When the (100) surface of RhW7Se16 in Amm2 is calculated with r²SCAN+rVV10, the surface energy is 0.20 J/m2.
When the Hf2Rh3Cd(0001) surface in No. 164 is calculated with DFT-r2SCAN, the surface energy is 1.52 J/m2.
When the LaPdSn(0001) surface in No. 194 is calculated with DFT-r2SCAN (remark: perhaps lowered by a distortion), the surface energy is 0.91 J/m2.
We ran r²SCAN+rVV10 on the Sc4AsTe3(10-11) surface in No. 194 and found that its surface energy is 0.98 J/m2.
We ran DFT-r2SCAN on the (010) facet of Sr16Si7O29(NO3) in No. 1 and found that its surface energy is 0.79 J/m2.
When the CuInSeS(012) surface in No. 24 is calculated with r²SCAN+rVV10, the surface energy is 0.64 J/m2.
We ran DFT-r2SCAN on the (111) surface of Ag2ZnGa in Pmm2 and found that its surface energy is 0.86 J/m2.
When the NiIr14(001) surface in No. 136 (without spin polarization) is calculated with DFT-r2SCAN (remark: perhaps lowered by a distortion), the surface energy is 1.66 J/m2.
When the (112) surface of Ba3Au4Ga4 in Immm is calculated with DFT-r2SCAN, the surface energy is 0.66 J/m2.
We ran DFT-r2SCAN on the (102) surface of Mg4Ga7AlSn4N16 in I-4 (remark: may be polar) and found that its surface energy is 2.46 J/m2.
When the Ca2AlTaO6(010) surface in No. 14 is calculated with DFT-r2SCAN, the surface energy is 1.56 J/m2.
When the Pt3Sb(110) surface in No. 139 is calculated with DFT-r2SCAN (remark: perhaps lowered by a distortion), the surface energy is 1.25 J/m2.
When the cadmium pyroantimonate(331) surface in No. 227 is calculated with DFT-r2SCAN (remark: may be polar), the surface energy is 1.69 J/m2.
We ran DFT-r2SCAN on the (311) surface of BaCdGeTe4 in Ama2 and found that its surface energy is 0.33 J/m2.
When the (20-23) surface of YCuSn in P63mc is calculated with DFT-r2SCAN, the surface energy is 1.36 J/m2.
We ran DFT-r2SCAN on the Mg2Ag6Ga3(011) surface in No. 2 and found that its surface energy is 0.86 J/m2.
We ran DFT-r2SCAN on the Ga15PN16(321) surface in No. 229 (remark: perhaps lowered by a distortion) and found that its surface energy is 0.81 J/m2.
When the K2ZnSnSe4(100) surface in No. 121 is calculated with DFT-r2SCAN, the surface energy is 0.24 J/m2.
We ran DFT-r2SCAN on the NaCa8SmTi10Si10O50(010) surface in No. 1 (remark: may be polar) and found that its surface energy is 1.45 J/m2.
We ran DFT (LDA) on the (103) surface of Ta5Mo in P4/mmm and found that its surface energy is 2.79 J/m2.
When the magnesium niobate(100) surface in No. 136 is calculated with r²SCAN+rVV10, the surface energy is 1.27 J/m2.
When the Gd3InO6(0001) surface in No. 148 is calculated with DFT-r2SCAN, the surface energy is 1.33 J/m2.
When the ThOs2Ge2(104) surface in No. 139 is calculated with DFT-PBEsol, the surface energy is 1.65 J/m2.
When the GST124(11-20) surface in No. 160 is calculated with r²SCAN+rVV10, the surface energy is 0.50 J/m2.
We ran DFT-r2SCAN on the LiHoGe(11-20) surface in No. 189 and found that its surface energy is 1.37 J/m2.
When the Nb2W3Mo2(10-14) surface in No. 166 is calculated with DFT-r2SCAN, the surface energy is 3.30 J/m2.
We ran r²SCAN+D4 on the BiOS(112) surface in No. 139 and found that its surface energy is 0.61 J/m2.
We ran r²SCAN+rVV10 on the SbTeSe3(110) surface in No. 11 (remark: perhaps lowered by a distortion) and found that its surface energy is 0.16 J/m2.
We ran DFT-r2SCAN on the B2 VMn(100) surface and found that its surface energy is 2.25 J/m2.
When the (100) surface of ZrRhSb in F-43m is calculated with DFT-r2SCAN, the surface energy is 1.78 J/m2.
When the (112) surface of CaPt2AlSi in P4/nmm is calculated with DFT-r2SCAN, the surface energy is 1.11 J/m2.
When the La2N(0001) surface in No. 166 is calculated with r²SCAN+rVV10, the surface energy is 0.72 J/m2.